DFT results

| formula | space group | system | functional | remark | result |
|---|---|---|---|---|---|
| MgGeAs$_{2}$ | Pna2$_{1}$ | - | GGA-PBE | - | hole effective mass (harmonic mean over directions) 0.160 mₑ; Voigt–Reuss–Hill shear modulus 24.81 GPa; modulus of elasticity (Hill average) 64.17 GPa; ν$_{VRH}$ 0.293; longitudinal acoustic velocity (polycrystalline average) 4.601 km/s |
| LiMnAsO4 | I-4 | -0.8% uniaxial strain along [001] | GGA-PBE | doubtful | hole effective mass (harmonic mean over directions) 8.890 mₑ |
| SnSi3C4 | P-43m | +1% biaxial strain in the (111) plane | GGA-PBE | - | hole effective mass (harmonic mean over directions) 0.630 mₑ; total energy per atom referenced to zero strain 3.320 meV per atom; avg. in-plane stress (+ = tension) 4.600 GPa |
| FeOCl | P2/c | - | SCAN | doubtful | hole effective mass (harmonic mean over directions) 1.629 mₑ |